* tetragonal double perovskite Ba2HoTaO6: r²SCAN wavenumber of the most intense Raman band 101 cm⁻¹, Raman peak area percent (strongest line) 25, Raman scattering efficiency of the most intense mode 45 ×10⁻⁹ per cm per sr, total Raman efficiency S_tot 180 ×10⁻⁹ per cm per sr, average high-frequency dielectric constant ε_∞ 4.28
* tetragonal Sr2SeO5 (I4mm): r²SCAN wavenumber of the most intense Raman band 690 cm⁻¹, Raman peak area percent (strongest line) 27, Raman scattering efficiency of the most intense mode 110 ×10⁻⁹ per cm per sr, total Raman efficiency S_tot 410 ×10⁻⁹ per cm per sr, average high-frequency dielectric constant ε_∞ 3.11
* triclinic TeS (P1): r²SCAN+rVV10 and r²SCAN wavenumber of the most intense Raman band 255 cm⁻¹, Raman peak area percent (strongest line) 22, Raman scattering efficiency of the most intense mode 35000 ×10⁻⁹ per cm per sr, total Raman efficiency S_tot 160000 ×10⁻⁹ per cm per sr, average high-frequency dielectric constant ε_∞ 11.81
* tetragonal AgGaSnTe4 (silver gallium tin telluride) (I-4): r²SCAN+rVV10 and r²SCAN wavenumber of the most intense Raman band 126 cm⁻¹, Raman peak area percent (strongest line) 31, Raman scattering efficiency of the most intense mode 26000 ×10⁻⁹ per cm per sr, total Raman efficiency S_tot 86000 ×10⁻⁹ per cm per sr, average high-frequency dielectric constant ε_∞ 10.53
* cubic Ta-Cr compound TaCr2 (Fd-3m): r²SCAN wavenumber of the most intense Raman band 153 cm⁻¹
* delafossite AgInO2 (R-3m): r²SCAN wavenumber of the most intense Raman band 611 cm⁻¹, Raman peak area percent (strongest line) 81, Raman scattering efficiency of the most intense mode 46 ×10⁻⁹ per cm per sr, total Raman efficiency S_tot 57 ×10⁻⁹ per cm per sr, average high-frequency dielectric constant ε_∞ 5.08
* monoclinic Bi7O5F11 (C2): r²SCAN wavenumber of the most intense Raman band 155 cm⁻¹, Raman peak area percent (strongest line) 16, Raman scattering efficiency of the most intense mode 120 ×10⁻⁹ per cm per sr, total Raman efficiency S_tot 800 ×10⁻⁹ per cm per sr, average high-frequency dielectric constant ε_∞ 3.95
* rhombohedral HfNb3O6 (hafnium niobium oxide) (R-3): r²SCAN wavenumber of the most intense Raman band 336 cm⁻¹, Raman peak area percent (strongest line) 26, Raman scattering efficiency of the most intense mode 2200 ×10⁻⁹ per cm per sr, total Raman efficiency S_tot 8500 ×10⁻⁹ per cm per sr, average high-frequency dielectric constant ε_∞ 6.16
* hexagonal La3AgSiS7 (P63): r²SCAN wavenumber of the most intense Raman band 392 cm⁻¹, Raman peak area percent (strongest line) 20, Raman scattering efficiency of the most intense mode 290 ×10⁻⁹ per cm per sr, total Raman efficiency S_tot 1400 ×10⁻⁹ per cm per sr, average high-frequency dielectric constant ε_∞ 6.49
* orthorhombic GaAlSe3 (gallium aluminum selenide) (Cmc21): r²SCAN+rVV10 and r²SCAN wavenumber of the most intense Raman band 192 cm⁻¹, Raman peak area percent (strongest line) 32, Raman scattering efficiency of the most intense mode 1800 ×10⁻⁹ per cm per sr, total Raman efficiency S_tot 5700 ×10⁻⁹ per cm per sr, average high-frequency dielectric constant ε_∞ 6.80
* K3B6O10Br (R3m): r²SCAN wavenumber of the most intense Raman band 309 cm⁻¹, Raman peak area percent (strongest line) 18, Raman scattering efficiency of the most intense mode 7.6 ×10⁻⁹ per cm per sr, total Raman efficiency S_tot 43 ×10⁻⁹ per cm per sr, average high-frequency dielectric constant ε_∞ 2.49
* horváthite-(Y) (NaY(CO3)F2): r²SCAN wavenumber of the most intense Raman band 1121 cm⁻¹, Raman peak area percent (strongest line) 17, Raman scattering efficiency of the most intense mode 17 ×10⁻⁹ per cm per sr, total Raman efficiency S_tot 99 ×10⁻⁹ per cm per sr, average high-frequency dielectric constant ε_∞ 2.45
* rhombohedral LaBiO3 (lanthanum bismuth oxide) (R3c): r²SCAN wavenumber of the most intense Raman band 85 cm⁻¹, Raman peak area percent (strongest line) 18, Raman scattering efficiency of the most intense mode 780 ×10⁻⁹ per cm per sr, total Raman efficiency S_tot 4300 ×10⁻⁹ per cm per sr, average high-frequency dielectric constant ε_∞ 5.09
* rhombohedral Cu3VTe3Se (R3m): r²SCAN wavenumber of the most intense Raman band 183 cm⁻¹, Raman peak area percent (strongest line) 58, Raman scattering efficiency of the most intense mode 15000 ×10⁻⁹ per cm per sr, total Raman efficiency S_tot 26000 ×10⁻⁹ per cm per sr, average high-frequency dielectric constant ε_∞ 9.57
* Zn3V2O8 (Cmce): r²SCAN wavenumber of the most intense Raman band 860 cm⁻¹, Raman peak area percent (strongest line) 53, Raman scattering efficiency of the most intense mode 980 ×10⁻⁹ per cm per sr, total Raman efficiency S_tot 1900 ×10⁻⁹ per cm per sr, average high-frequency dielectric constant ε_∞ 4.59
* monoclinic Li2ZnGeO4 (Pc): r²SCAN wavenumber of the most intense Raman band 746 cm⁻¹, Raman peak area percent (strongest line) 40, Raman scattering efficiency of the most intense mode 82 ×10⁻⁹ per cm per sr, total Raman efficiency S_tot 200 ×10⁻⁹ per cm per sr, average high-frequency dielectric constant ε_∞ 3.09